Compound & Symmetry & Method & Remark & ScAuSn–LuAuSn mixing energy (F$\bar{4}$3m endmembers as reference) [meV per atom] \\
\hline
LuScAu2Sn2 & P-4m2 & GGA-PBEsol & doubtful: it includes the strain energy of another functional's geometry & 3.410 \\